Simulation summary

| compound | space group | system | theory | remark | result |
|---|---|---|---|---|---|
| ordered Zr0.8Ti0.2C | R-3m | - | PBEsol | - | electronic DOS in a window of about ±0.4 eV centered on the Fermi energy 0.168 states/eV per atom |
| N4Sc3Ti | Cmmm | neutral N self-interstitial, 32-atom cell | HSE03 | - | electronic DOS in a window of about ±0.4 eV centered on the Fermi energy 0.160 states/eV per atom |
| ZrTi3N4 | Cmmm | O substituting for N (next to 5 Ti and 1 Zr), 12.5% O | PBEsol | - | electronic DOS in a window of about ±0.4 eV centered on the Fermi energy 0.380 states/eV per atom |
| CrN2W2Zr | P4mm | - | PBEsol | doubtful | electronic DOS in a window of about ±0.4 eV centered on the Fermi energy 0.352 states/eV per atom |
| Ni4PdSc5 | P4/mmm | neutral Ni vacancy (site 2 of 2), 40-atom cell | r²SCAN+rVV10 | - | electronic DOS in a window of about ±0.4 eV centered on the Fermi energy 0.662 states/eV per atom |
| N5Nb3TaV | Cm | - | AM05 | - | electronic DOS in a window of about ±0.4 eV centered on the Fermi energy 0.186 states/eV per atom |
| AgCu2Y5 | I4/mcm | neutral Y vacancy (12-fold site), 32-atom cell | r2SCAN | - | electronic DOS in a window of about ±0.4 eV centered on the Fermi energy 1.116 states/eV per atom |
| NiAs-type titanium monoselenide | - | Ti-site In, 1 in 18 | HSE06 | - | electronic DOS in a window of about ±0.4 eV centered on the Fermi energy 0.374 states/eV per atom |
| Zr4NbN5 | R-3m | neutral N vacancy (site 3 of 3), 30-atom cell | r2SCAN | - | electronic DOS in a window of about ±0.4 eV centered on the Fermi energy 0.341 states/eV per atom |
| Br6MgSc2 | C2/m | neutral Sc self-interstitial, 27-atom cell | HSE06+D3(BJ) | - | electronic DOS in a window of about ±0.4 eV centered on the Fermi energy 0.216 states/eV per atom |
| BCuSe2 | C2/m | Se-site I (3-fold site), 1 in 16 | PBEsol | - | electronic DOS in a window of about ±0.4 eV centered on the Fermi energy 0.262 states/eV per atom |
| Al6LaMn2Y | Fm-3m | - | MN12-L | - | electronic DOS in a window of about ±0.4 eV centered on the Fermi energy 0.304 states/eV per atom |
| NiIn2Te4 | I-4 | Fe substituting for Ni, 1 in 5 | r2SCAN | doubtful | electronic DOS in a window of about ±0.4 eV centered on the Fermi energy 0.262 states/eV per atom; DOS spin polarization near E_F -45.70 % |
| LaMgRu | P31m | Ru-site Ni (next to 3 La and 6 Mg), 1 in 9 | MS-B86bl | - | electronic DOS in a window of about ±0.4 eV centered on the Fermi energy 0.569 states/eV per atom |
| Nb3AsTe3 | P63/m | Pb substituting for As, 1 in 6 | LDA | - | electronic DOS in a window of about ±0.4 eV centered on the Fermi energy 0.481 states/eV per atom |
| As3Fe3Ta2Ti | Amm2 | - | PBEsol | - | electronic DOS in a window of about ±0.4 eV centered on the Fermi energy 0.844 states/eV per atom; DOS spin polarization near E_F 4.62 %; highest spin moment of any atom 0.291 Bohr magnetons; energy of mixing ΔE_mix (reference states: TiFeAs and TaFeAs, both in space group P-62m) -8.018 meV per atom |
| Hf2PdGe2 | P4/mbm | In substituting for Ge, 1 in 12 | HSE06 | - | electronic DOS in a window of about ±0.4 eV centered on the Fermi energy 0.306 states/eV per atom |
| Cd5HgO6 | C2/m | Ga substituting for Cd (site 2 of 3), 1 in 15 | r2SCAN | - | electronic DOS in a window of about ±0.4 eV centered on the Fermi energy 0.038 states/eV per atom |
| Ti3Ru | Fm-3m | - | r2SCAN | - | electronic DOS in a window of about ±0.4 eV centered on the Fermi energy 0.837 states/eV per atom; DOS spin polarization near E_F -0.83 %; highest spin moment of any atom 1.369 Bohr magnetons |
| CuFe5Ni6 | Cmmm | - | PBEsol | - | electronic DOS in a window of about ±0.4 eV centered on the Fermi energy 0.860 states/eV per atom; DOS spin polarization near E_F -37.68 %; Voigt–Reuss–Hill shear modulus 98.49 GPa; E_Hill 255.2 GPa; highest spin moment of any atom 2.636 Bohr magnetons; Poisson's ratio ν_H in the Hill approximation 0.296 |
| CoGaGe | Pnma | Ge-site As, 25% As | AM05 | - | electronic DOS in a window of about ±0.4 eV centered on the Fermi energy 0.580 states/eV per atom |
| C3Ti2W2 | R3m | Ti-site Hf (3-fold site), 1 in 8 | vdW-DF3-opt1 | - | electronic DOS in a window of about ±0.4 eV centered on the Fermi energy 0.446 states/eV per atom |
| Ag3Sn | P63/mmc | neutral N interstitial, 24-atom cell | r2SCAN | - | electronic DOS in a window of about ±0.4 eV centered on the Fermi energy 0.275 states/eV per atom |
| Sc4SbTe4 | C2/m | - | HSE06 | - | electronic DOS in a window of about ±0.4 eV centered on the Fermi energy 0.272 states/eV per atom |